Simulation summary

At the a collision-limit estimate on PBE0-D3(BJ) with Lindemann falloff level, the gas-phase reaction Al(iPr-amd)Cl2 → AlCl2 + iPr-amd (iPr-amd: N,N'-diisopropylacetamidinate) (remark: not checked against measurements) shows a log10(k_max / s⁻¹) at 300 °C in 100 Pa N₂, with k_max an upper bound on the rate constant of -26.2. At the a collision-limit estimate on PBE0-D3(BJ) with Lindemann falloff level, the gas-phase reaction Mo(CH2CHCH2)Cp(CO)2 → Mo(CH2CHCH2)(CO)2 + Cp (remark: not checked against measurements; a ground state's spin is unsure) shows a log10(k_max / s⁻¹) at 300 °C in 100 Pa N₂, with k_max an upper bound on the rate constant of -20.9. At the a collision-limit estimate on r2SCAN-D4//PBE0-D3(BJ) with Lindemann falloff level, the gas-phase reaction CH2CCHC(CH2)OH → CH2CCHC(CH2)O + H (remark: not checked against measurements) shows a log10(k_max / s⁻¹) at 300 °C in 100 Pa N₂, with k_max an upper bound on the rate constant of -13.2. According to a collision-limit estimate on ωB97M(2)//PBE0-D3(BJ) with Lindemann falloff, the gas-phase reaction Ir(EtCp)(cod) → Ir(EtCp) + cod (cod: 1,5-cyclooctadiene) (remark: not checked against measurements; the products need a change of spin) has a log10(k_max / s⁻¹) at 300 °C in 100 Pa N₂, with k_max an upper bound on the rate constant of -26.3. At the a collision-limit estimate on ωB97M-V//PBE0-D3(BJ) with Lindemann falloff level, the gas-phase reaction AlHCl2 → AlHCl + Cl (remark: not checked against measurements) shows a log10(k_max / s⁻¹) at 300 °C in 100 Pa N₂, with k_max an upper bound on the rate constant of -32.1. According to a collision-limit estimate on ωB97M-V//PBE0-D3(BJ) with Lindemann falloff, the gas-phase reaction PtO → Pt + O (remark: not checked against measurements; spin-orbit coupling is treated only roughly; a ground state's spin is unsure) has a log10(k_max / s⁻¹) at 300 °C in 100 Pa N₂, with k_max an upper bound on the rate constant of -22.4. According to a collision-limit estimate on ωB97M(2)//PBE0-D3(BJ) with Lindemann falloff, the gas-phase reaction Al(C2H5)Br2 → Al(C2H5)Br + Br (remark: not checked against measurements) has a log10(k_max / s⁻¹) at 300 °C in 100 Pa N₂, with k_max an upper bound on the rate constant of -21.4. At the a collision-limit estimate on ωB97M(2)//PBE0-D3(BJ) with Lindemann falloff level, the gas-phase reaction CHCCHCHCCH → CHCCHCCCH + H (remark: not checked against measurements) shows a log10(k_max / s⁻¹) at 300 °C in 100 Pa N₂, with k_max an upper bound on the rate constant of -22.0. At the a collision-limit estimate on ωB97M(2)//PBE0-D3(BJ) with Lindemann falloff level, the gas-phase reaction Al(CH3CH(CH2)CH3)Br2 → AlBr2 + CH3CH(CH2)CH3 (remark: not checked against measurements) shows a log10(k_max / s⁻¹) at 300 °C in 100 Pa N₂, with k_max an upper bound on the rate constant of -10.7. At the a collision-limit estimate on CCSD(T)//PBE0-D3(BJ) with Lindemann falloff level, the gas-phase reaction SiH3Br → SiH3 + Br (remark: not checked against measurements) shows a log10(k_max / s⁻¹) at 300 °C in 100 Pa N₂, with k_max an upper bound on the rate constant of -20.6. According to a collision-limit estimate on PBE0-D3(BJ) with Lindemann falloff, the gas-phase reaction cyclo[C(CH(CH3)2)CH2CH2C(CH3)CHCH] → cyclo[C(CH3)CH2CH2C(CHCH3)CHCH] + CH3 (remark: not checked against measurements) has a log10(k_max / s⁻¹) at 300 °C in 100 Pa N₂, with k_max an upper bound on the rate constant of -4.7. According to a collision-limit estimate on ωB97M(2)//PBE0-D3(BJ) with Lindemann falloff, the gas-phase reaction Al(CH3CH(CH2)CH3)2Cp → Al(CH3CH(CH2)CH3)(CH3CHCH2)Cp + CH3 (remark: not checked against measurements) has a log10(k_max / s⁻¹) at 300 °C in 100 Pa N₂, with k_max an upper bound on the rate constant of -12.2.